DFT results

Within GFN1-xTB (tight binding), ordered MoS0.5Se1.5 [P-3m1, trigonal] (remark: doubtful: it relaxed to a cell whose proportions differ from the given one's by over 8%) is found to have an orientationally averaged effective hole mass (harmonic average) of 1.091 m_0.